{"formula": "(-111) facet of monoclinic HfO2 bearing 2.3 terminal and 2.3 bridging hydroxyl (OH) groups per square nanometer", "case": "reaction [C6H6N]* + Ru(EtCp)2 → EtCp* + [C6H6N]Ru(EtCp) (Ru(EtCp)2 = bis(ethylcyclopentadienyl)ruthenium) at a full inhibitor layer of aniline (bound by aniline + OH* → C6H6N* + H2O; 4.6 per nm²), less one molecule per cell,, 1.31 nm² periodic slab, gas held at 10 Pa", "xc": "transition-state theory on r²SCAN+rVV10", "remark": "not checked against measurements; from a constrained structure, not a true saddle; the final products' energy is unknown; with estimated vibrations", "base-10 logarithm of the per-site net rate in s⁻¹ at 150 °C, assuming no competing reactions": -67.9, "base-10 logarithm of the per-site net rate in s⁻¹ at 250 °C, assuming no competing reactions": -55.2, "base-10 logarithm of the per-site net rate in s⁻¹ at 350 °C, assuming no competing reactions": -46.5}